Calculated properties

Rb3TeH (Pm-3m, no. 221) by DFT-HSE06 -> calculated energy gap 3.4 eV
Na2K4PAs (P-6m2, no. 187) by PET-MAD-S 1.6 (machine-learned potential) -> E_f -0.5 eV/atom
AlB4N5 (R3m, no. 160), -0.5% biaxial strain in the (0001) plane by GFN1-xTB (tight binding) -> volume 7 Å³/atom
Al2Co3Mo3 (R32, no. 155) by DFT-HSE06 -> minimum optical phonon frequency ω_min at the Γ point (imaginary modes negative) 68.50 1/cm
Pt5Pr (P6/mmm, no. 191) by DFT-PBEsol -> calculated energy gap 0.0 eV
magnetite (ferrosoferric oxide) (Fd-3m, no. 227), +3% uniaxial strain along [001] by DFT-PBEsol (remark: doubtful) -> minimum optical phonon frequency ω_min at the Γ point (imaginary modes negative) 165.0 1/cm
TiLi2I6 (R-3, no. 148), on the lattice of Li2HfI6 by rVV10 -> calculated minimum direct band gap 0.724 eV
Ag4Ru (R-3m, no. 166) by DFT-HSE06 -> E_f 0.2 eV/atom
Ca4Cl5F3 (Pm, no. 6) by r2SCAN+D3(BJ)-ATM -> calculated energy gap 5.5 eV
Zr6C3N2 (C2/m, no. 12) by r2SCAN+SOC -> electronic density of states near the Fermi level (within about 0.4 eV) 0.295 states/eV per atom
Sn2HfS3Se3 (R3, no. 146) by DFT (LDA) (remark: doubtful: it includes the strain energy of another functional's geometry) -> E_f -0.7 eV/atom
La4SeO3 (Pm-3m, no. 221) by PET-OMAD-S (machine-learned potential) -> S-wave velocity of the polycrystalline material 2.865 km s⁻¹, θD from elastic constants 348.7 K